DFT results

| Formula | Space group | observed | Functional | Remark | Result |
|---|---|---|---|---|---|
| monoclinic LaY<sub>5</sub>Sb<sub>3</sub>As<sub>3</sub> | Cm, #8 | - | DFT-HSE06 | doubtful: it includes the strain energy of another functional's geometry | formation energy -1.58 eV/atom |
| tetragonal RuO<sub>2</sub> (ruthenium oxide) | P4<sub>2</sub>/mnm, #136 | band gap = 0 eV (rutile, metallic, no gap) | DFT-HSE06 | - | calculated band gap 0.00 eV |